Calculated properties

[r²SCAN+rVV10] initially bare Al(111), after adsorbing 1.2 S per nm², 0.83 nm² cell: number of severed backbonds in the slab cell = 0.0
[r²SCAN+rVV10] hydroxylated anatase TiO2(001), with 4.7 terminal OH per nm², after replacing 3.1 OH per nm² by Br, 1.28 nm² cell: number of severed backbonds in the slab cell = 0.0
[r²SCAN+rVV10] F-terminated α-cristobalite SiO₂(101) surface (4.9 F/nm²) after adsorption of 4.9 HF molecules per nm², 1.63 nm² surface cell (remark: a rebuilt layer, which a real surface needn't reach): number of severed backbonds in the slab cell = 5
[r²SCAN+rVV10] InGaZnO₄ (amorphous, OH-terminated, rearranged) with Br substituted for OH at an areal density of 5.2 nm⁻², 1.16 nm² surface cell (remark: a rebuilt layer, which a real surface needn't reach; one patch of a glass that a learned potential made): number of severed backbonds in the slab cell = 6
[r²SCAN+rVV10] initially clean Mo(110) after adsorption of 4.8 Br atoms per nm², 0.84 nm² surface cell: number of severed backbonds in the slab cell = 0.0
[r²SCAN+rVV10] partially Cl-substituted Si(110):H (one H per top Si atom, 2.4 H nm⁻² exchanged for Cl), 1.25 nm² surface cell: number of severed backbonds in the slab cell = 0.0
[r²SCAN+rVV10] initially bare amorphous HfO2, after replacing 5.0 O per nm² by 2 Br each, 1.20 nm² cell (remark: a rebuilt layer, which a real surface needn't reach; one patch of a glass that a learned potential made): number of severed backbonds in the slab cell = 4
[r²SCAN+rVV10] originally bare AlN(101̄0) in which 2.2 N per nm² were replaced by 3 F apiece, 0.93 nm² surface cell: number of severed backbonds in the slab cell = 0.0
[r²SCAN+rVV10] initially pristine wurtzite ZnO(101̄0) with HBr adsorbed at 4.5 nm⁻², 1.34 nm² surface cell: number of severed backbonds in the slab cell = 0.0
[r²SCAN+rVV10] GaN(0001) after 1.0 HF per nm² adsorb on a surface having three Ga–OH and one Ga–H₂O per four top-layer Ga atoms, 1.05 nm² surface cell (remark: the polar slab has an unscreened field; the starting surface has a lower form): number of severed backbonds in the slab cell = 0.0
[r²SCAN+rVV10] hydroxyl-terminated bixbyite In₂O₃(111) (3.4 bridging OH nm⁻²) with an additional 1.1 HCl nm⁻² adsorbed, 1.78 nm² surface cell (remark: a rebuilt layer, which a real surface needn't reach): number of severed backbonds in the slab cell = 2
[r²SCAN+rVV10] initially bare Ru(0001), after adsorbing 15.9 Cl per nm², 0.76 nm² cell (remark: a rebuilt layer, which a real surface needn't reach): number of severed backbonds in the slab cell = 9